* Fe3Pd2Pt2Ni2 [Cm]: SevenNet-0 (machine-learned potential) (remark: doubtful: it relaxed to a cell whose proportions differ from the given one's by over 8%) bulk modulus B0 174 GPa